Crystal & Space group & System & Theory & Remark & Result \\
\hline
reaction WH2(Cp)* → WH2* + (Cp)* on W(110) & - & - & rev-vdW-DF2 & this method puts whole depositions too far uphill & ΔE of reaction with adsorbates at infinite separation 0.01 eV \\
Si(100)-(2×1), with one NH2 and one H on each dimer, and every NH2 on the same side of the row & - & F atom (bonded to Si of the surface; one of 3 alike) of reacted ClF3 (split into Cl (on Si) and 3 × F (on Si)), coverage 0.85 per nm² & PBEsol ΔSCF on r²SCAN+rVV10 geometries & other products may be lower & F 1s binding energy (referenced to the vacuum level of the adsorbate-free surface, calibrated to one measured line) 689.26 eV \\
free-standing (011) slab of nonpolar orthorhombic (Pbcn) HfO₂ with 7 cation layers & - & indexed with a = 4.9 Å, b = 5.7 Å, c = 5.2 Å, no adsorbates & HSE06 on r²SCAN+rVV10 geometries & not checked against measurements; the k-mesh can miss a band edge & E_ea relative to the bulk conduction-band edge (mean of both sides) 2.24 eV \\
reaction CH3CH* → CH3C* + H* on Si-terminated ZrSi2(021) (axes c < a < b) & - & - & optB88-vdW//rev-vdW-DF2 & the same calculation in rev-vdW-DF2 missed its lab check & reaction barrier measured from the adsorbed reactant 0.79 eV \\
Ca5Hg3 & I4/mcm & r2SCAN structure & r²SCAN + SOC + Boltzmann transport with a constant relaxation time & the same calculation in r2SCAN missed its lab check on Hall coefficients for a constant mean free path & low-field ordinary Hall constant at 295 K for a field applied along the a direction (positive if hole-like) -4.91 ×10⁻¹⁰ m³/C; initial slope dρ_H/dB of the ordinary Hall resistivity at 295 K for B ∥ c (negative if electron-like) -8.39 ×10⁻¹⁰ m³/C; ordinary ⟨R_H⟩ (295 K, B → 0, orientation average) -6.07 ×10⁻¹⁰ m³/C \\
gas-phase dissociative ionization e⁻ + Ta(NtBu)(NEt2) → Ta(NtBu) + NEt2⁺ (rearranged) + 2 e⁻ & - & - & ωB97M-V//ωB97X-D3(BJ) & not checked against measurements & 0 K thermochemical threshold energy 8.76 eV \\
gas-phase ligand exchange via proton transfer Zn(C₂H₅)₂ + HN(CH₃)₂ → Zn(N(CH₃)₂)(C₂H₅) + C₂H₆ & - & - & PBE0-D3(BJ)//ωB97X-D3(BJ) & the same calculation in ωB97M-V missed its lab check on activation energies & ΔH‡ (298 K, singlet path, vs. separated reactants) 79.3 kJ mol⁻¹ \\
HF-mediated Si–Ge bond scission in the SiGe model cluster Si(GeH₃)(OH)₂-GeH₃ in water & - & 3 additional explicit H₂O, etchant at 1 mol L⁻¹, associative reaction path & r²SCAN-D4/SMD//B3LYP-D4 & this method missed its lab check; in ωB97M-V/SMD it lies below a neighboring minimum, so is no barrier from that side & G(TS3, H transfer) − G(isolated reactants) at 25 °C 22.9 kJ mol⁻¹ \\
vacancy-compensated Y-doped Pca2₁ Hf₀.₅Zr₀.₅O₂, Y on 6.25% of cation sites and vacancies on 1.56% of O sites & - & (111) thin film, -2% epitaxial strain, one Hf₁₅Zr₁₅Y₂O₆₃ SQS supercell, lowest unconstrained path found for ferroelectric switching of 32 f.u. & DFT-r2SCAN & not checked against measurements & switching barrier E_b 34.2 meV per formula unit \\
amorphous 3:2:1 indium-gallium-zinc oxide & - & In atom (with a share of the trapped electrons; neighbours O at 2.23, 2.23, 2.24 and 2.38 Å; nearest metal In at 2.81 Å; 4.25 Å from the defect) at interstitial H (charge -1; as a hydroxyl; nearest metals Zn at 2.3 Å, Ga at 2.5 Å, In at 2.7 Å, In at 2.7 Å and In at 2.7 Å) & HSE06 ΔSCF on r²SCAN geometries & not checked against measurements; a learned potential made the glass; it may ionize in a larger cell; metals trap two of the electrons, and in HSE06 such forms are almost never as stable as charge +1; includes a lasting rearrangement of the glass; without the cell's charged background, about 0.2 eV higher per unit of positive charge & core-electron binding energy shift ΔCEBE of In 3d from the In mean in the defect-free film -0.28 eV \\
a-Al₂O₃ on a-SiO₂ & - & O atom (bonded to 1 Si at 1.69 Å and 2 Al at 1.76 to 1.91 Å; 2.5 Å from the defect's centre; 1.0 Å into the amorphous Al2O3 from the interface) at an O vacancy with added H (charge +1; 0.3 Å into the amorphous Al2O3 from the interface) in a stack & HSE06 ΔSCF & atoms' shifts narrowly missed their lab check; one small model of the interface; includes a wider rearrangement of the stack & O 1s CLS vs. the same atom with the defect absent 1.12 eV \\
freestanding Ga₂O₃ membrane with (100) faces and 8 cation layers, taken from the β polymorph (C2/m) & - & indexed with a = 12.2 Å, b = 3.0 Å, c = 5.8 Å, no adsorbates & r²SCAN+rVV10 & not checked against measurements & out-of-plane distance between metal-ion layers 1 and 2, numbered from each free surface and averaged over the two 2.967 Å; out-of-plane distance between metal-ion layers 2 and 3, numbered from each free surface and averaged over the two 2.944 Å; out-of-plane distance between metal-ion layers 3 and 4, numbered from each free surface and averaged over the two 2.969 Å; out-of-plane distance between metal-ion layers 4 and 5, numbered from each free surface and averaged over the two 2.960 Å \\
Al3Sc & Pm-3m & randomly placed Al atoms on Sc sites, 5.8 per 100 lattice sites, or 23% of the Sc sites & r²SCAN on PBEsol geometries & - & rough proportion of the projected density of states (PDOS) at the Fermi energy due to scandium 61 %; rough proportion of the projected density of states (PDOS) at the Fermi energy due to aluminum 39 % \\
InGaZnO₄ in the amorphous phase & - & O atom (neighbours Ga at 1.85 Å (which has 4 O), Zn at 2.05 Å (4 O), Zn at 2.13 Å (5 O), In at 2.15 Å (5 O); 3.01 Å from the defect) at an O vacancy (charge 0; the missing O was bonded to 1 In, 1 Ga and 1 Zn; nearest metals Ga at 1.8 Å, In at 2.1 Å, Zn at 2.4 Å, Ga at 2.8 Å and Ga at 3.2 Å), broadened by 1 eV, energy scale aligned to the experimental peak of ZnO & r²SCAN with half a core hole & such values missed their lab check; a learned potential made the glass; it may ionize in a larger cell & oxygen K-edge XAS onset (0.25 Mb cross-section threshold) 532.45 eV; center of gravity of the O K-edge absorption from 528 to 548 eV 538.91 eV; energy of the 1st of 4 peaks in the oxygen K-edge X-ray absorption spectrum 535.6 eV; O K-edge absorption peak energy (2nd of 4 peaks) 537.9 eV; O K-edge XANES peak position (peak 3 of 4) 541.1 eV; 4th peak energy in O K-XANES (of 4 peaks) 543.8 eV \\
monoclinic (P21/c) HfO2 with Al on 6.25% of the cation sites and compensating vacancies on 1.56% of the O sites & - & clamped to the polar phase's (111) plane at +1% biaxial strain, in its own lowest orientation, one quasi-random Hf30Al2O63 cell & r²SCAN+rVV10 & not checked against measurements; the monoclinic phase is strongly distorted & mean static dielectric constant at fixed strain 26.9; static permittivity normal to the film at fixed strain, with its long axis at about 55° to the film's normal, its twofold axis at about 55° to the film's normal and the normal within its acute angle 21.0; mean optical dielectric constant 4.45; lowest principal static κ at fixed strain 16.3; intermediate principal clamped static permittivity ε^S 24.0; largest principal static dielectric constant at fixed strain 40.5 \\
WF₆ on pristine freestanding graphene & - & adsorbed as the whole molecule, 0.77 per square nanometre & r²SCAN+rVV10 & - & distortion energy of the surface on adsorption 0.00 eV; distortion energy of the adsorbate, E_dist,ads 0.01 eV; adsorbate-surface interaction energy relative to the deformed fragments -0.35 eV; adsorption energy contribution from nonlocal vdW correlation -0.20 eV \\
anatase polymorph of TiO₂ with substitution of 1 Ti by Lu and 1 O by F in every 8 formula units & - & lowest arrangement found, stress-free, space group Cmm2 & DD-PBE0 on r²SCAN+rVV10 geometries & not checked against measurements; 4f levels left out & calculated energy band gap 3.67 eV \\
(Y + F)-doped rutile TiO₂ (8-f.u. cell, 1 Ti replaced with Y, 1 O replaced with F) & - & lowest-energy ordering found, stress-free Cm structure, ideal rutile setting with a ≤ b, clamped single-domain response at 0 K & DFT (LDA) & the same calculation in r2SCAN+rVV10 missed its lab check; undoped rutile TiO2 comes out much too soft & minimum principal static relative permittivity 38.7; intermediate principal component of the diagonalized static dielectric tensor 63.5; maximum static dielectric eigenvalue ε_max 93.9 \\
γ-InSe & R3m & interstitial Ru & r²SCAN+rVV10 & the spin is unsure; a lower state may be missing & number of singly occupied orbitals in the +1 charge state 1; number of singly occupied orbitals in the 0 charge state 0.0; number of singly occupied orbitals in the -1 charge state 1; local magnetic moment on the Ru atom in charge state +1, within its PAW sphere 0.81 μ_B; local magnetic moment on the Ru atom in charge state -1, within its PAW sphere 0.65 μ_B \\
reaction Hf(N(CH3)2)3N* → Hf(N(CH3)2)2N* + N(CH3)2* on Hf/N-terminated HfN(100) & - & - & rev-vdW-DF2 & the program warned about an electronic state & length of the breaking Hf-N bond in the transition state 3.48 Å; ν_imag of the transition state (magnitude, slab frozen) 149 1/cm; transition-state net Bader charge of the adsorbate -1.42 e; E_ZPE(TS) − E_ZPE(IS) -0.03 eV \\
gas-phase reaction HN(CH3)2 → CH3NHCH2 + H & - & - & a collision-limit estimate on ωB97M-V//PBE0-D3(BJ) with Lindemann falloff & not checked against measurements & upper-limit log10 k (k in s⁻¹) at 300 °C with 100 Pa of N₂ as bath gas -17.4 \\
SrHg2 & Imma & r2SCAN structure, axes a < b < c & PBEsol + Boltzmann transport with a constant mean free path & not checked against measurements & orbital contribution to the transverse MR ratio (3-axis avg., B·λ = 100 T·nm) 3.4 %; orbital contribution to the transverse MR ratio (3-axis avg., B·λ = 1000 T·nm) 70 %; longitudinal Lorentz-force magnetoresistance Δρ/ρ_0 (three-axis mean, B × mean free path = 100 T nm) 1.5 %; longitudinal Lorentz-force magnetoresistance Δρ/ρ_0 (three-axis mean, B × mean free path = 1000 T nm) 23 % \\
amorphous 2:1:1 indium-gallium-zinc oxide & - & Zn atom (bonded to 4 O at 1.94 to 2.01 Å), melt-quench model no. 2, without defects & DFT-r2SCAN & such values missed their lab check; a learned potential made the glass & ⁶⁷Zn quadrupolar coupling constant C_Q 20.2 MHz; quadrupole asymmetry parameter η 0.54 \\
amorphous 5:1:3 indium-gallium-zinc oxide & - & Zn atom (with a share of the trapped electrons; neighbours O at 1.95, 1.98 and 2.11 Å; nearest metal Ga at 2.38 Å; 1.71 Å from the defect) at an O vacancy (charge 0; the missing O was bonded to 2 In, 1 Ga and 1 Zn; nearest metals Ga at 1.7 Å, Zn at 1.7 Å, In at 2.5 Å, In at 3.0 Å and Ga at 3.5 Å) & LAK ΔSCF on r²SCAN geometries & not checked against measurements; a learned potential made the glass & core-electron binding energy shift ΔCEBE of Zn 2p from the Zn mean in the defect-free film -0.21 eV \\
amorphous In-Zn oxide (In:Zn = 1:2) & - & Zn atom (bonded to 5 O; 3.65 Å from the defect) at an O vacancy (charge 0; the missing O was bonded to 2 In and 2 Zn; nearest metals Zn at 1.7 Å, In at 1.8 Å, In at 2.1 Å, Zn at 2.9 Å and Zn at 3.5 Å) & HSE06 on r²SCAN geometries & such values missed their lab check; a learned potential made the glass; it may ionize in a larger cell & ⁶⁷Zn quadrupolar coupling constant C_Q -16.5 MHz \\
a single Ir adatom on Cu(111) under 1.5% of biaxial tension & - & - & transition-state theory on r²SCAN+rVV10 & not checked against measurements; functionals disagree on its spin; only a scale, as the barrier is under 3 kT & Γ_hop per path in the easiest direction at 25 °C 7.1e+11 s⁻¹; Γ_hop per path in the easiest direction at 100 °C 8.3e+11 s⁻¹; Γ_hop per path in the easiest direction at 250 °C 9.9e+11 s⁻¹; Γ_hop per path in the easiest direction at 400 °C 1.1e+12 s⁻¹ \\
amorphous TiO2 with 4.1 OH per nm² & - & tricarbonyl(trimethylenemethane)ruthenium adsorbed on a full inhibitor layer of trimethoxy(propyl)silane (bound by Si(nPr)(OMe)3 + H* → SiC5H13O2* + CH4O; 2.0 per nm²), less one molecule per cell,, 1.46 nm² cell & transition-state theory on optB88-vdW//r²SCAN+rVV10 & not checked against measurements; one patch of a glass that a learned potential made; with estimated vibrations & Arrhenius parameter E_a of molecular desorption at 250 °C 0.92 eV; log10 of the rate constant for non-dissociative desorption in s⁻¹ at 150 °C 6.6; log10 of the rate constant for non-dissociative desorption in s⁻¹ at 250 °C 8.7; log10 of the rate constant for non-dissociative desorption in s⁻¹ at 350 °C 10.1 \\
transfer of one H atom from adsorbed cyclo[CCCHCHCHCH] to the surface, giving cyclo[CCCCHCHCH]*, on the aluminum-terminated (100) facet of RuAl & - & - & rev-vdW-DF2 & - & length of the breaking C-H bond in the transition state 1.47 Å; ν_imag of the transition state (magnitude, slab frozen) 1266 1/cm; transition-state net Bader charge of the adsorbate -2.05 e; E_ZPE(TS) − E_ZPE(IS) -0.19 eV \\
gas-phase dipolar dissociation e⁻ + AlCl₃(NH₃) → AlCl₃⁻ + NH₃⁺ + e⁻ & - & - & PBE0-D3(BJ)//ωB97X-D3(BJ) & not checked against measurements & 0 K thermochemical threshold energy 10.16 eV \\
pristine TiN (100) facet & - & N atom (in C9H17HfN2; bonded to 2 C and Hf, and to Ti of the surface; one of 2 alike) of the adsorbed product of the step HfCp(NMe2)3 → Hf(C5H5)(NMe2)2* + NMe2*, 0.86 nm⁻² coverage & r²SCAN ΔSCF on r²SCAN+rVV10 geometries & its lab check passed, but had no case like this; the program warned about the relaxation's electronic state; the product may have lower forms & N 1s BE shift from the substrate line (initial-state part only) 0.94 eV \\
wurtzite AlN & P63mc & Y on Al's site next to a vacancy of Al, net spin 2 μB at charge -1 and 1 μB at charge -2, in a metastable form at charge -1 & DD-r²SCAN & such values missed their lab check & lattice relaxation energy in charge state -1, starting from the relaxed structure of charge state -2 0.78 eV; Huang-Rhys parameter for charge state -1, from the relaxed geometry of charge state -2 14; accepting-mode phonon energy ħΩ for charge state -1, along the -1/-2 configuration coordinate 46 meV; lattice relaxation energy in charge state -2, starting from the relaxed structure of charge state -1 0.87 eV; Huang-Rhys parameter for charge state -2, from the relaxed geometry of charge state -1 15; accepting-mode phonon energy ħΩ for charge state -2, along the -1/-2 configuration coordinate 49 meV \\
vacant O site near the boundary between non-crystalline SiO₂ and non-crystalline InGaZnO₄ (model 2) & - & 5.7 angstroms inside the SiO₂ (amorphous) from interface 2 & DFT-r2SCAN & one site in one model; shallow levels aren't counted & stable charge state q for any E_F in the a-InGaZnO₄ gap 2 e \\